At the DFT (PBEsol) level, the (11-20) facet of CrCdSTe (P3m1, No. 156) (3.8 Å slab) shows a surface energy γ of 0.2 J/m^2.

According to PET-OMat-S (machine-learned potential), the (001) surface of B20 CoGe (P213) (4.6 Å film) has a surface energy γ of 1.2 J/m^2.

At the DFT (PBEsol) level, the (10-11) facet of GeSb2Te4 (GST124) (R-3m, No. 166) (7.3 Å slab) shows a surface energy γ of 0.3 J/m^2.

According to MACE-MPA-0 (machine-learned potential), the (100) facet of titanium cobalt gold germanide (Ti2CoAuGe2) (Pmn2_1, No. 31) (5.7 Å slab) has a surface energy γ of 1.6 J/m^2.

At the WC level, the (010) facet of ordered CuIn0.5Al0.5O2 (C2/m, No. 12) (6.2 Å slab) (remark: doubtful: it includes the strain energy of another functional's geometry) shows a surface energy γ of 1.1 J/m^2.

According to DFT-LDA, the (100) facet of ordered Sn0.5Si0.5O2 (P-42_1m, No. 113) (9.1 Å slab) has a surface energy γ of 1.4 J/m^2.

At the PET-OMAD-S (machine-learned potential) level, the (11-20) facet of In3P2Sb (P3m1, No. 156) (6.5 Å slab) shows a surface energy γ of 0.5 J/m^2.

At the r2SCAN+D4 level, the (110) facet of ZnTe (zinc telluride) (13.1 Å slab) shows a surface energy γ of 0.4 J/m^2. In the lab, it shows a surface energy of 0.56 J/m² ((110) face, fracture energy, fracture experiments).